Calculations on HfSeS [#10] with MS0 (remark: doubtful: it includes the strain energy of another functional's geometry) yield a mixing enthalpy with respect to P-3m1 HfS2 and P-3m1 HfSe2 of 3.132 meV/atom.